First-principles data

Task: estimate the GGA-PBEsol result for chalcopyrite AgGaSe2 ((001) in-plane biaxial strain of -2.4%).
Answer: strain component in the direction normal to (001) 3.468 %

Task: estimate the GGA-PBEsol result for ordered Hf0.5Zr0.5O2 in P-4m2, #115 ((001) in-plane biaxial strain of -1%).
Answer: strain component in the direction normal to (001) 0.451 %

Q: What does GGA-PBE give for Hf2Rh3Zn3 in P4mm, #99 ((001) in-plane biaxial strain of +1.5%)?
A: The strain component in the direction normal to (001) is -2.101 %.

Q: What does GGA-PBE give for NaC in I41/acd, #142 ((001) in-plane biaxial strain of +0.75%)?
A: The strain component in the direction normal to (001) is -0.423 %.

Q: What does GGA-PBE give for IrCoNiSi6 in I4mm, #107 ((001) in-plane biaxial strain of -1.5%)?
A: The strain component in the direction normal to (001) is 2.042 %.

Task: estimate the GGA-PBE result for ordered MgS0.5Se0.5 in P-4m2, #115 ((001) in-plane biaxial strain of +2.4%).
Answer: strain component in the direction normal to (001) -3.492 %

Task: estimate the GGA-PBEsol result for K2NiF4-type Ba2ZrS4 ((001) in-plane biaxial strain of +0.5%).
Answer: strain component in the direction normal to (001) -0.271 %

Q: What does GGA-PBEsol give for NbO2 in I41/amd, #141 ((001) in-plane biaxial strain of -1.5%)?
A: The strain component in the direction normal to (001) is 0.489 %.

Task: estimate the r²SCAN result for TiNbCo6 in P4/mmm (-1.5% biaxial strain in the (001) plane).
Answer: strain component in the direction normal to (001) 1.501 %

Task: estimate the GGA-PBE result for MoFe2Al in I4/mmm, #139 ((001) in-plane biaxial strain of -1.5%).
Answer: strain component in the direction normal to (001) 1.288 %

Task: estimate the GGA-PBEsol result for Hf2TiCN2 in I4mm, #107 ((001) in-plane biaxial strain of -1%).
Answer: strain component in the direction normal to (001) 0.396 %

Task: estimate the GGA-PBE result for ordered Mg0.5Zn0.5O in P-4m2, #115 ((001) in-plane biaxial strain of -0.5%).
Answer: strain component in the direction normal to (001) 0.755 %

Q: What does r²SCAN give for KLaZr2O6 in I-42m, #121 ((001) in-plane biaxial strain of -3.6%)?
A: The strain component in the direction normal to (001) is 2.810 %.

Q: What does GGA-PBEsol give for LaMnGa2 in P4/mmm (+1.2% biaxial strain in the (001) plane)?
A: The strain component in the direction normal to (001) is -0.821 %.

Task: estimate the GGA-PBEsol result for BaPbHf2O6 in P4/mmm, #123 ((001) in-plane biaxial strain of -0.8%).
Answer: strain component in the direction normal to (001) 0.416 %

Q: What does GGA-PBE give for Ruddlesden-Popper Sr3Mo2O7 in I4/mmm (-1% biaxial strain in the (001) plane)?
A: The strain component in the direction normal to (001) is 0.776 %.